DFT results

We ran r²SCAN+rVV10 on the La₄Ge₂Bi(211) surface in I4̄2d, tetragonal and found that its E_surf is 1.01 J/m2.
We ran r²SCANh on half-Heusler BiPdLa and found that its magnetic moment is 0.00 μB per atom.
We ran RPBE on the AgAsS(100) surface in Pnma, orthorhombic (remark: relaxed again to a b axis 6% longer than its try's) and found that its OOH adsorption energy (RPBE) is 4.70 eV.
When inverse trirutile Cr2WO6 in P42/mnm is calculated with HSE06, on the structure from r²SCAN, of the electrons alone, at long wavelengths, the n_max − n_min is 0.135 and the refr. index is 2.378.
We ran r²SCAN, against HSE06's band edges on a S interstitial (Sᵢ) in InY₃O₆ in R3̄, rhombohedral and found that its position of the defect's donor level below E_CBM is 3.38 eV, its acceptor level position above Ev is 3.68 eV and its ionization energy of the deepest defect level, measured from the nearer band edge is 1.82 eV.
We ran r2SCAN meta-GGA on Ta24W7Co in Fmmm and found that its G is 73 GPa and its elastic modulus is 198 GPa.
When Ag2CdSiTeS3 in Cm is calculated with G0W0 with spin-orbit coupling, the calculated band gap is 1.67 eV.
We ran r2SCAN meta-GGA on BaRuO4 in P21/c and found that its volume per atom is 17.2 Å³ per atom.
We ran r²SCAN+rVV10 on SnZr₂Y in Cmcm, orthorhombic and found that its formation enthalpy is -0.56 eV per atom.
We ran RPBE on the Ti₄HfN₄(312̄) surface in C2/m, monoclinic (remark: on (31−2), nearest to Ti, at a higher saddle than the lowest, with the bond at 1.15 Å) and found that its RPBE energy of the N₂ dissociation transition state relative to the gas-phase molecule and clean surface is 0.023 eV.
We ran r²SCAN, against HSE06's band edges on Rh incorporated on the Ge sublattice (RhGe) in pyrite-type GeN₂ in Pa3̄, cubic and found that its acceptor level position above Ev is 0.66 eV and its ionization energy of the deepest defect level, measured from the nearer band edge is 0.66 eV.
We ran r²SCAN+rVV10 on the WTi₇N₈(100) surface in Fm3̄m, cubic and found that its E_surf is 1.76 J/m2.
We ran r2SCAN meta-GGA on ZnPd₂ in I4/mmm, tetragonal and found that its crystallographic density Dx is 10.81 g/cc, its energy relative to competing phases is 13 meV per atom, its E_coh is 3.69 eV per atom and its total density of states (TDOS) at EF is 0.30 per eV per atom.
When CaCeAg4 in Imm2 is calculated with r2SCAN meta-GGA, the formation enthalpy is -0.25 eV per atom.
When Al₂GaFe₅ in I4/mmm, tetragonal is calculated with OFR2, the crystallographic density Dx is 7.36 g/cc and the total density of states (TDOS) at EF is 0.86 per eV per atom.
We ran G0W0 from r²SCAN on CdAs₂O₆ in P3̄1m, trigonal and found that its bandgap calculated with G0W0 is 4.92 eV.